monoclinic GaAl3Sb3As (Pm, no. 6)
functional: WC
remark: doubtful: it includes the strain energy of another functional's geometry
excess enthalpy over a mechanical mixture of Pm GaAl3Sb4 and Pm GaAl3As4: 18.47 meV atom⁻¹